First-principles data

When ordered SrHf0.5Ti0.5O3 (Amm2, no. 38) is calculated with mBJ (remark: doubtful), the hole mass (harmonic mean over directions) is 1.587 m_e. When Al2CuAuO4 (P-6m2, no. 187) is calculated with LAK, the hole mass (harmonic mean over directions) is 0.576 m_e. When InGaAlP3 (P3m1) is calculated with PBEsol+D3(BJ), the hole mass (harmonic mean over directions) is 0.234 m_e. When ordered Mg0.5Zn0.5SnO2 (P4mm, no. 99) is calculated with r2SCAN, the hole mass (harmonic mean over directions) is 0.652 m_e.